an O vacancy near the interface of amorphous Al2O3 on amorphous SiO2, 5.2 Å into the amorphous Al2O3 from interface 1, total charge 0, reaction: among the atoms of the O vacancy + H2, a step that breaks Al-O, Al-H, Al-H, Al-O, Al-H and Al-O and forms Al-O, Al-O, Al-O and Al-H | HSE06 (remark: one path at one site in one model; a more direct path may be much lower; the products have a lower arrangement; the end differs between HSE06 and r2SCAN; not checked against measurements) | barrier height for the reverse reaction: 0.37 eV